Crystal & Space group & Case & Theory & Nearest-neighbor Be-N distance (charge state +1) [Å] & Magnitude of the Be displacement from its lattice site for defect charge +1 [Å] \\
\hline
InAl$_{7}$N$_{8}$ & Cm & Be-on-Al substitution ($\mathrm{Be_{Al}}$), ordered compound, not a random alloy, Wyckoff site 4b, 4 × N at d$_{avg}$ = 1.89 Å & HSE06 & 1.66 & 0.46 \\